Relaxed structures from a DFT study of these cases:
- the reaction Hf* + F* + CH4(g) → Hf(CH3)* + HF(g) at a top Hf atom (originally bonded to 6 F) on HfF4(-111)
- the reaction Hf(CH3)* + 3 F* → Hf vacancy + HfF3(CH3)(g) at a top Hf atom (originally bonded to 6 F) on HfF4(-111)
- the reaction Hf* + 4 F* → Hf vacancy + HfF4(g) at a top Hf atom (originally bonded to 6 F) on HfF4(-111)
- the reaction Hf* + 4 F* + CH4(g) → Hf vacancy + HfF3(CH3)(g) + HF(g) at a top Hf atom (originally bonded to 6 F) on HfF4(-111)
- the etch reaction HfF4(s) + CH4(g) → HfF3(CH3)(g) + HF(g) of bulk HfF4 (C2/c)
- the reaction Hf* + F* + Al(CH3)3(g) → Hf(CH3)* + AlF(CH3)2(g) at a top Hf atom (originally bonded to 6 F) on HfF4(-111)
- the reaction Hf* + 4 F* + Al(CH3)3(g) → Hf vacancy + HfF3(CH3)(g) + AlF(CH3)2(g) at a top Hf atom (originally bonded to 6 F) on HfF4(-111)
- a top Hf atom (originally bonded to 6 F) carrying 1 CH3 (the surface has 1 F fewer) on HfF4(-111)

They can include metastable forms and reference structures, such as a clean host or a free molecule. Learned potentials proposed many of the starting structures, and made any amorphous part.

A slab (CF155H3Hf39), relaxed in r2SCAN+rVV10 with the first 69 atoms held:
198
Lattice="12.5099 0 0 -5.5877 14.193 0 0 0 35" pbc="T T F"
F 2.806 2.562 6
F 9.289 7.303 6.003
F 3.25 12.025 6.001
F 7.399 2.317 6.46
F 1.357 7.042 6.458
F 7.832 11.774 6.458
F 9.179 4.508 6.99
F 3.135 9.234 7.002
F -2.896 13.965 7
Hf 2.873 1.562 7.592
Hf 9.352 6.297 7.591
Hf 3.318 11.026 7.593
F 4.962 1.694 7.654
F -1.068 6.424 7.657
F 5.406 11.157 7.656
F 10.967 2.08 7.878
F 4.935 6.812 7.878
F -1.099 11.543 7.879
F 0.926 1.595 8.066
F 7.404 6.326 8.066
F 1.37 11.058 8.068
Hf 6.797 2.468 8.224
Hf 0.766 7.2 8.225
Hf 7.242 11.93 8.226
F 5.95 4.295 8.403
F -0.084 9.026 8.404
F 6.392 13.757 8.407
F 2.838 3.26 8.813
F 9.318 7.992 8.816
F 3.283 12.723 8.813
F 7.476 0.687 8.967
F 1.449 5.42 8.967
F 7.925 10.15 8.967
F 8.323 3.148 9.326
F 2.291 7.88 9.329
F -3.742 12.61 9.329
F 3.163 0.768 9.55
Hf 11.789 1.54 9.489
F 9.638 5.498 9.549
Hf 5.758 6.271 9.489
Hf -0.275 11.001 9.49
F 3.607 10.232 9.551
F 9.937 0.584 9.859
F 3.909 5.311 9.859
F -2.126 10.045 9.86
F 5.786 2.323 10.029
F 0.604 3.093 10.028
F -0.245 7.053 10.029
F 7.082 7.824 10.027
F 6.231 11.78 10.029
F 1.05 12.554 10.03
F 10.603 3.17 10.136
F 4.571 7.9 10.135
F -1.461 12.632 10.136
F 0.861 0.434 10.394
F 7.336 5.162 10.395
F 1.303 9.893 10.395
Hf 2.266 4.192 10.596
Hf 8.743 8.924 10.597
Hf 2.71 13.655 10.597
F 3.833 2.986 11.087
Hf 9.09 4.203 11.057
F -2.197 7.72 11.088
Hf 3.058 8.934 11.057
F 4.281 12.452 11.087
Hf -2.975 13.665 11.057
F 6.87 0.623 11.476
F 0.838 5.354 11.476
F 7.316 10.086 11.477
F 11.543 1.487 11.617
F 5.512 6.22 11.617
F -0.523 10.949 11.618
F 4.4 0.501 11.701
F -1.633 5.233 11.699
F 4.845 9.963 11.7
F 7.5 3.022 11.784
F 1.466 7.754 11.785
F -4.568 12.488 11.782
Hf 5.532 2.191 12.04
Hf -0.5 6.923 12.04
Hf 5.977 11.654 12.04
F 9.228 0.403 12.241
F 3.197 5.131 12.237
F -2.836 9.862 12.241
F 1.704 3.046 12.297
F 8.182 7.775 12.295
F 2.15 12.511 12.296
F 9.873 3.012 12.585
F 3.838 7.741 12.583
F 2.522 10.083 12.644
F -2.194 12.473 12.584
F 2.078 0.616 12.652
F 8.557 5.346 12.65
F 5.467 4.084 12.848
F -0.566 8.816 12.852
F 5.908 13.549 12.853
F 3.925 2.247 13.425
F -2.108 6.978 13.427
F 4.37 11.706 13.425
Hf 10.634 1.262 13.454
Hf 4.602 5.99 13.451
Hf -1.431 10.723 13.454
F 0.117 1.551 13.844
F 6.302 1.585 13.82
F 0.268 6.315 13.819
F 6.596 6.274 13.844
F 0.562 11.017 13.842
F 6.757 11.059 13.812
Hf 2.056 2.111 14.176
Hf 8.533 6.84 14.176
Hf 2.5 11.576 14.173
F 8.718 1.54 14.321
F 2.684 6.265 14.313
F -3.341 10.996 14.322
F 1.405 4.042 14.516
F 7.889 8.771 14.513
F 1.854 13.507 14.513
F 10.743 2.781 14.941
F 4.711 7.501 14.932
F -1.321 12.243 14.939
F 2.693 0.235 14.994
F 9.166 4.965 14.992
F 3.116 9.695 14.982
F 10.745 0.111 15.17
F 4.714 4.838 15.165
F -1.3 9.575 15.17
Hf 7.218 1.141 15.643
Hf 1.185 5.876 15.64
Hf 7.655 10.598 15.64
F 3.466 2.507 15.739
F -2.567 7.235 15.744
F 5.756 9.641 15.715
F 3.909 11.964 15.738
F 5.333 0.173 15.778
F -0.705 4.909 15.777
F 1.034 2.091 16.009
F 7.507 6.827 16.009
F 1.478 11.559 16.01
F 6.021 2.729 16.108
F -0.013 7.461 16.107
F 6.465 12.189 16.105
F -3.351 9.486 16.44
F 8.695 0.007 16.455
F 8.615 2.584 16.55
Hf 10.105 3.962 16.518
F 2.664 4.744 16.451
F 2.581 7.315 16.537
Hf 4.074 8.697 16.496
Hf -1.96 13.417 16.516
F -3.455 12.046 16.552
Hf 4.382 3.822 17.118
Hf -1.652 8.555 17.118
Hf 4.83 13.276 17.12
F 12.143 0.208 17.342
F 6.107 4.944 17.341
F 11.394 2.608 17.438
F 5.356 7.349 17.434
F 0.078 9.665 17.359
F -0.672 12.063 17.437
F 2.101 0.238 17.466
F 8.578 4.978 17.463
F 2.538 9.691 17.46
F 6.88 0.892 17.642
F 0.845 5.62 17.638
F 7.293 10.291 17.606
F 4.373 0.178 18.137
Hf 0.786 1.807 18.061
F 2.609 2.709 18.085
F -1.663 4.91 18.144
Hf 7.255 6.549 18.062
F 9.072 7.455 18.086
F 4.823 9.685 18.075
Hf 1.235 11.266 18.06
F 3.062 12.162 18.088
F 9.979 0.232 18.568
F 5.188 2.584 18.629
F 3.944 4.972 18.566
F -0.854 7.312 18.626
F -2.091 9.702 18.569
F 5.658 12.052 18.627
F 0.42 3.588 19.217
F 6.871 8.316 19.237
F 0.865 13.046 19.211
Hf 5.894 0.826 19.475
Hf -0.137 5.56 19.475
Hf 6.303 10.283 19.503
F 0.738 0.935 19.719
F 7.21 5.665 19.714
F 1.217 10.402 19.726
F 7.385 1.518 20.383
F 1.349 6.294 20.36
F 7.693 10.991 20.543
H 3.966 9.282 20.742
F 4.65 0.613 20.871
F -1.368 5.352 20.882
C 4.742 10.009 20.996
H 4.232 10.969 21.16
H 5.167 9.719 21.964

A slab (CF155H3Hf39), relaxed in r2SCAN+rVV10 with the first 69 atoms held:
198
Lattice="12.5099 0 0 -5.5877 14.193 0 0 0 35" pbc="T T F"
F 2.806 2.562 6
F 9.289 7.303 6.003
F 3.25 12.025 6.001
F 7.399 2.317 6.46
F 1.357 7.042 6.458
F 7.832 11.774 6.458
F 9.179 4.508 6.99
F 3.135 9.234 7.002
F -2.896 13.965 7
Hf 2.873 1.562 7.592
Hf 9.352 6.297 7.591
Hf 3.318 11.026 7.593
F 4.962 1.694 7.654
F -1.068 6.424 7.657
F 5.406 11.157 7.656
F 10.967 2.08 7.878
F 4.935 6.812 7.878
F -1.099 11.543 7.879
F 0.926 1.595 8.066
F 7.404 6.326 8.066
F 1.37 11.058 8.068
Hf 6.797 2.468 8.224
Hf 0.766 7.2 8.225
Hf 7.242 11.93 8.226
F 5.95 4.295 8.403
F -0.084 9.026 8.404
F 6.392 13.757 8.407
F 2.838 3.26 8.813
F 9.318 7.992 8.816
F 3.283 12.723 8.813
F 7.476 0.687 8.967
F 1.449 5.42 8.967
F 7.925 10.15 8.967
F 8.323 3.148 9.326
F 2.291 7.88 9.329
F -3.742 12.61 9.329
F 3.163 0.768 9.55
Hf 11.789 1.54 9.489
F 9.638 5.498 9.549
Hf 5.758 6.271 9.489
Hf -0.275 11.001 9.49
F 3.607 10.232 9.551
F 9.937 0.584 9.859
F 3.909 5.311 9.859
F -2.126 10.045 9.86
F 5.786 2.323 10.029
F 0.604 3.093 10.028
F -0.245 7.053 10.029
F 7.082 7.824 10.027
F 6.231 11.78 10.029
F 1.05 12.554 10.03
F 10.603 3.17 10.136
F 4.571 7.9 10.135
F -1.461 12.632 10.136
F 0.861 0.434 10.394
F 7.336 5.162 10.395
F 1.303 9.893 10.395
Hf 2.266 4.192 10.596
Hf 8.743 8.924 10.597
Hf 2.71 13.655 10.597
F 3.833 2.986 11.087
Hf 9.09 4.203 11.057
F -2.197 7.72 11.088
Hf 3.058 8.934 11.057
F 4.281 12.452 11.087
Hf -2.975 13.665 11.057
F 6.87 0.623 11.476
F 0.838 5.354 11.476
F 7.316 10.086 11.477
F 11.559 1.523 11.607
F 5.511 6.225 11.619
F -0.543 10.926 11.61
F 4.405 0.501 11.702
F -1.624 5.229 11.688
F 4.83 9.968 11.708
F 7.508 3.015 11.787
F 1.46 7.764 11.784
F -4.554 12.475 11.78
Hf 5.538 2.188 12.05
Hf -0.498 6.923 12.042
Hf 5.985 11.649 12.046
F 9.233 0.431 12.213
F 3.203 5.139 12.244
F -2.845 9.858 12.244
F 1.705 3.061 12.31
F 8.178 7.785 12.293
F 2.146 12.564 12.371
F 2.085 0.63 12.641
F 9.877 3.032 12.602
F 8.556 5.354 12.636
F 3.834 7.752 12.582
F 2.496 10.078 12.647
F -2.197 12.469 12.584
F 5.474 4.08 12.846
F 5.925 13.562 12.769
F -0.576 8.815 12.889
Hf 10.646 1.273 13.421
F 3.937 2.238 13.441
F -2.101 6.955 13.402
F 4.363 11.722 13.428
Hf 4.61 6.01 13.462
Hf -1.452 10.721 13.464
F 0.123 1.55 13.834
F 6.341 1.546 13.826
F 0.295 6.338 13.82
F 6.604 6.275 13.835
F 0.535 11.072 13.804
F 6.747 11.056 13.827
Hf 2.055 2.126 14.18
Hf 8.537 6.86 14.16
Hf 2.489 11.506 14.174
F 8.748 1.503 14.325
F 2.705 6.288 14.329
F -3.352 10.975 14.335
F 1.449 4.06 14.545
F 7.868 8.78 14.52
F 2.025 13.484 14.767
F 4.734 7.527 14.937
F -1.343 12.264 14.925
F 10.75 0.016 15.034
F 2.66 0.249 14.987
F 10.751 2.739 14.967
F 9.202 4.994 14.969
F 3.16 9.672 14.993
F 4.735 4.833 15.158
F -1.34 9.614 15.218
Hf 7.259 1.164 15.672
F -0.672 4.904 15.733
Hf 1.206 5.913 15.653
F -2.566 7.29 15.681
Hf 7.661 10.592 15.685
F 3.92 11.886 15.733
F 5.299 0.194 15.754
F 3.432 2.523 15.75
F 5.771 9.674 15.781
F 0.979 2.093 16.012
F 7.529 6.798 15.989
F 1.457 11.424 15.973
F 6.495 12.298 16.013
F 5.994 2.68 16.098
F -0.045 7.453 16.12
F 8.525 2.71 16.462
Hf 10.133 4.002 16.492
F 2.712 4.81 16.478
F 2.547 7.386 16.548
F -3.443 9.424 16.521
F -3.431 12.038 16.532
Hf -1.979 13.438 16.501
Hf 4.129 8.69 16.591
F 9.021 0.37 16.72
Hf 4.855 13.172 16.943
Hf 4.398 3.829 17.116
Hf -1.669 8.538 17.152
F 6.146 4.879 17.332
F 1.992 0.225 17.428
F 5.288 7.204 17.398
F 0.092 9.648 17.38
F -0.659 12.09 17.394
F 11.85 0.33 17.504
F 11.355 2.677 17.486
F 8.614 4.936 17.482
F 2.633 9.797 17.506
F 6.855 0.69 17.592
F 0.866 5.632 17.641
F 7.262 10.552 17.643
F 2.899 12.419 17.942
Hf 7.299 6.512 18.034
Hf 0.775 1.841 18.075
F 2.599 2.702 18.084
F -1.612 5.027 18.066
F 9.231 7.333 18.052
Hf 1.211 11.272 18.056
F 4.288 0.171 18.168
F 4.924 9.563 18.189
F 5.364 12.238 18.521
F 5.214 2.527 18.572
F 3.988 4.902 18.62
F -2.098 9.741 18.557
F -0.765 7.387 18.684
F 7.025 8.322 18.811
F 0.425 3.617 19.205
F 0.749 12.995 19.292
Hf 5.856 0.782 19.469
Hf -0.122 5.599 19.482
F 0.736 0.979 19.731
F 7.21 5.689 19.717
Hf 6.529 10.286 19.689
F 1.226 10.408 19.714
F 7.6 11.823 19.943
F 7.465 1.452 20.178
F 1.368 6.26 20.408
F 4.951 10.593 20.677
F -1.394 5.32 20.836
F 4.716 0.73 20.956
H 8.583 9.009 21.025
C 7.547 9.23 21.308
H 7.066 8.279 21.563
H 7.572 9.848 22.209
